With hybrid DFT (HSE06), we obtain for polar Pca2₁ ZrO2 containing Na on 6.25% of cation sites together with compensating O-site vacancies on 4.69% of O sites (fully relaxed Zr30Na2O61 supercell, one special quasi-random structure) (remark: not checked against measurements) a lattice constant a of 5.245 Å, a lattice constant b of 5.068 Å and a lattice constant c of 5.132 Å.

Calculations on an O atom in an interstitial position near the boundary between monoclinic HfO2(001) and amorphous SiO2 (2.1 Å into the monoclinic HfO2 from interface 1, bonded to 1 O at charge +2, bonded to 1 Hf + 2 Si at charge -2) with hybrid DFT (HSE06) (remark: one site in one model) yield a net spin moment (charge state -1) of 1 μB, a length of the O atom's shortest bond, to Hf (charge state -1) of 2.118 Å, an intrinsic atomic orbital (IAO) charge of the O atom (charge state -1) of -0.59 e and a largest Hirshfeld spin of one atom, on O (charge state -1) of 0.50 μB.

Calculations on a La dopant on an Al site neighboring a Hf dopant on an Al site in alpha-Al2O3 [R-3c] (lowest-energy configuration for each charge state) with DFT (r2SCAN) (remark: the supercell may bias an open shell's anisotropy; not checked against measurements) yield a lowest principal value of the elastic dipole (positive if it expands the crystal) (charge 0) of 32.1 eV, a middle principal value of the elastic dipole (positive if it expands the crystal) (charge 0) of 57.5 eV and a highest principal value of the elastic dipole (positive if it expands the crystal) (charge 0) of 57.5 eV.

With HSE06 on r2SCAN geometries, we obtain for P-4m2 Si3Ge doped with 1.5×10²¹ cm⁻³ Tl (4.17% of the Si sites) (ordered-alloy crystal, periodically repeated neutral dopant, C2v site next to 2 Si and 2 Ge, fixed undoped r2SCAN cell, no spin–orbit coupling) (remark: this method missed its lab check; another form is close in energy, and other methods may prefer it) a computed change in the band gap on doping (between the host-like band edges) of -0.275 eV.

Calculations on BaTiO3 perovskite (1 Zn_Ti + 1 O vacancy per 8 f.u.) (lowest-energy config. found, stress = 0, SG Cm, pseudocubic a ≤ b ≤ c) with DFT (LDA) (remark: the same calculation in PBEsol on the r2SCAN+rVV10 structure missed its lab check) yield an optical permittivity along a of 6.08, an optical permittivity along b of 6.08 and an optical permittivity along c of 5.78.

With ωB97M-V//ωB97X-D3(BJ), we obtain for gaseous MgPhCl (name: chloro(phenyl)magnesium) a change in the cation's energy on relaxing from the neutral's geometry (the cation is rearranged) of -0.75 eV and a change in the anion's energy on relaxing from the neutral's geometry of -0.58 eV.

Calculations on C on Si's site in β-Si3N4 [P63/m] (charge -2, C relaxed off the site) with PBEsol (partly with r2SCAN force constants) + T-matrix (remark: not checked against measurements; the defect's scattering is probably a little low; a charged defect's resonance can depend on the cell's size; this method makes the pure crystal's conductivity far too high) yield a lowest resonant phonon-scattering frequency (sharp or broad, from the scattering phase shifts) of 5.1 THz.

With hybrid DFT (HSE06), we obtain for S migration by the vacancy mechanism in MgO [Fm-3m] (path: the lowest for long-range travel, on O's site, paired with a vacancy of O, charge +2) (remark: not checked against measurements) a lowest principal value of the saddle's elastic dipole less the ground state's orientation average (positive if it expands the crystal) of -2.1 eV, a middle principal value of the saddle's elastic dipole less the ground state's orientation average (positive if it expands the crystal) of 5.8 eV and a highest principal value of the saddle's elastic dipole less the ground state's orientation average (positive if it expands the crystal) of 16.3 eV.

With r2SCAN on r2SCAN+rVV10 geometries, we obtain for a surface Si atom (bonded to 3 Si, and to O of the adsorbate; level with the adsorbate-free surface's top heavy atom) beside reacted CF3COOH (turned into C2H2F3O2 (with H from the slab, on Si)) on H-terminated Si(111) (one H per top-layer Si atom) (adsorbed at an areal density of 0.87/nm²) (remark: other products may be lower) a Bader charge of Si (ground state) of 0.79 e and a Bader charge of Si (with the core hole, counting its charge) of -0.36 e.

With r2SCAN on HSE06 geometries, we obtain for Al on In's site next to N on O's site in bixbyite In2O3 [Ia-3] (charge 0, spin 1/2, on the In site with 6 O at a mean 2.18 Å, about C1 symmetry, nucleus: Al with 5 O at 1.96 to 2.02 Å and 1 N at 2.01 Å, part of the defect, 2.01 Å from the atom with the most spin) (remark: the isotropic part lacks core polarization) an isotropic ²⁷Al hyperfine coupling a of -26.9 MHz and an axial ²⁷Al hyperfine coupling b (A∥ = a + 2b) of 0.48 MHz.

With DD-PBE0 on HSE06 geometries, we obtain for Li on Ga's site next to Sn on Ga's site in beta-Ga2O3 [C2/m] (charge 0, spin 1/2, on the Ga site with 6 O at a mean 2.00 Å and the Ga site with 6 O at a mean 2.00 Å, about C1 symmetry, nucleus: Ga with 4 O at 1.81 to 1.90 Å, 1.9 Å from the atom with the most spin) a quadrupole coupling eQVzz/h of ⁶⁹Ga of 24.2 MHz and a net spin on the atom (in its Voronoi cell) of -0.005 electrons.

With DFT (r2SCAN), we obtain for interstitial C near the interface of nitrided SiO2 on the polar faces of 4H-SiC (5.9 Å into the 4H-SiC from interface 1, the Si face, (0001), of 4H-SiC against nitrided SiO2, bonded to 1 C + 2 Si at charge +2, bonded to 1 C + 3 Si at charge -2) (remark: one site in one model; shallow levels aren't counted; its rebonding leaves an atom further out short of a bond) a stable charge with the Fermi level at the VBM of 4H-SiC of 2 e and a stable charge with the Fermi level at the CBM of 4H-SiC of -2 e.

Calculations on an O atom (bonded to 1 Ga and 3 Zn; to 2 Ga and 3 Zn without the defect; 2.33 Å from the defect) at an O vacancy holding one H (charge +1; as H on metal; the missing O was bonded to 2 Ga and 2 Zn; nearest metals Zn at 1.9 Å, Ga at 1.9 Å, Zn at 2.4 Å, Ga at 2.4 Å and Zn at 3.4 Å) in a-GaZnO (Ga:Zn = 2:1) with LAK on r2SCAN geometries (remark: such values missed their lab check; a learned potential made the glass) yield a quadrupole coupling C_Q of ¹⁷O of -3.12 MHz.

With r2SCAN-D4/SMD//B3LYP-D4 with no outer waters, we obtain for the aqueous conversion of [Zn(C6H6NO6)(H2O)2]⁻ (distorted octahedral, singlet, ligand bound by 1 amine N and 3 carboxyl O) to [Zn(C6H6NO6)(H2O)3]⁻ (octahedral, singlet, ligand bound by 1 amine N and 2 carboxyl O) (balanced by liquid water; ligand, in any protonation state: nitrilotriacetate) (remark: not checked against measurements) a standard Gibbs energy change at 25 °C of 19.6 kJ/mol.

Calculations on the reaction TiCpCl3* → TiCpCl2* + Cl* on Si-terminated C54-TiSi2(111) precovered with 17.6 Ti per nm² (1.36 nm² surface supercell) with optB88-vdW//rev-vdW-DF2 (remark: the same calculation in rev-vdW-DF2 missed its lab check on clean surfaces' barriers; it binds differently on the clean surface) yield an energy of the transition state less that on the clean surface, both relative to the gas of -4.32 eV.

With hybrid DFT (HSE06), we obtain for vanadium (V, which isn't a vacancy) on Zr's site in monoclinic ZrO2 [P21/c] (net spin 1 μB at charge 0 and 2 μB at charge -1) (remark: the carrier changes its orbital on the way; such barriers missed their lab check, and real ones can be far lower) a Marcus capture barrier (electron capture at charge 0) of 0.44 eV.